Computed values

We ran DFT (LDA) on B2 RuSi and found that its mean density of states in a window of roughly ±0.4 eV centred on EF is 0.150 states/eV per atom. When YPd2ZnGa2 (P-3m1) is calculated with PET-OMat-S (machine-learned potential), the elastic tensor component C44 is 36.10 GPa, the polycrystalline Poisson's ratio ν (Hill average) is 0.365, the polycrystalline longitudinal sound velocity is 4.128 km/s, the polycrystalline shear wave velocity is 1.902 km/s and the θD from elastic constants is 243.8 K. When nickel indium antimonide (Ni4InSb) (Cmcm) is calculated with MACE-MPA-0 (machine-learned potential), the atomic volume is 14.5 A^3/atom. We ran DFT (r2SCAN) on the (111) facet of iron rhodium boride (Fe2Rh6B) (Fm-3m) (13.4 Å thin film) and found that its magnetization M is 1.01 Bohr magnetons per atom.